First-principles data

formula & symmetry & case & functional & remark & result \\
\hline
corundum-type indium sulphide & - & substitutional Ni impurity at the In site, 1 in 12 & DFT (PBEsol) & - & net μ_spin per cell 1 μ_B; highest spin moment of any atom 0.572 μ_B \\
RhTa2V3 & P63/mmc, no. 194 & substitutional Hf impurity at the Ta site, 1 in 12 & r2SCAN meta-GGA & - & density of states within about 0.4 eV of the Fermi energy 0.888 states/eV per atom \\
Cd5Zn3S6Te2 & R3m & neutral S vacancy (site 5 of 6), 48-atom cell & optPBE-vdW & - & net μ_spin per cell 0.005 μ_B; highest spin moment of any atom 0.001 μ_B \\
BaHo2PdO5 & P4/mbm & - & DFT (PBEsol) & - & highest spin moment of any atom 3.822 μ_B \\
NbCoCuIn & F-43m & - & MACE-MPA-0 (machine-learned potential) & - & longitudinal sound velocity vl (polycrystalline) 5.182 km s⁻¹; transverse sound velocity vt of the polycrystalline aggregate 2.451 km s⁻¹; θD from the mean sound velocity 332.6 K \\
BaH2Ni3O10V2 & R-3m, no. 166 & substitutional Fe impurity at the Ni site, 1 in 6 & DFT (PBEsol) & not the ground state & net μ_spin per cell 14 μ_B; highest spin moment of any atom 3.554 μ_B \\
B2Ta3 & P4/mbm, no. 127 & substitutional Na impurity at the Ta site (12-fold site), 1 in 18 & r2SCAN meta-GGA & - & a 6.185 Å; unit-cell edge length c 3.292 Å; mean dopant-site bond length (CN = 12) 2.730 Å; per-atom volume change ΔV/V0 -0.058 % \\
ZrNbRu2 & P4/mmm & neutral Ru-on-Zr antisite, 32-atom cell & r2SCAN meta-GGA & - & density of states within about 0.4 eV of the Fermi energy 0.650 states/eV per atom \\
KMnSbI6 & P312 & (11-20) surface, 15.1 Å film & HISS & - & electron affinity (EA) 3.60 eV \\
AlNi6Ti5(0 0 1) surface & Immm, no. 71 & 17.9 Å film & vdW-DF2 & - & density of states within about 0.2 eV of the Fermi energy 1.199 states/eV per atom \\
AuInTe2(0 0 1) surface & I-42m, no. 121 & 13.8 Å film & r2SCAN+SOC & - & ionization potential 5.70 eV \\
CoO6Sr2Tc(1 0 0) surface & I4/m, no. 87 & 5.5 Å film & N12 & not the ground state & ionization potential 3.70 eV \\